DFT results

Q: What does RPA@PBEsol give for Ni3Fe (P63/mmc) (remark: doubtful: it includes the strain energy of another functional's geometry)?
A: The energy relative to the Pm-3m phase is 6.12 meV atom⁻¹.